Calculated properties

DFT-r2SCAN predicts that Zr3NbMoMnGe3 in Pmn2_1 has a B0 of 143 GPa.
DFT-HSE06 gives CuGaSiTe4 in I-4 a computed energy band gap of 0.76 eV.